Simulation summary

Formula  Symmetry  Functional  Enthalpy of formation [eV/atom]
CaYRh4  F-43m, no. 216  r²SCAN  -0.6